Calculated properties

## LiYSe2 (R-3m)
GW (G₀W₀@r2SCAN) results
computed band gap Eg: 3.07 eV

## NaClO2·3H2O (#2)
HSE06 results
computed band gap Eg: 4.89 eV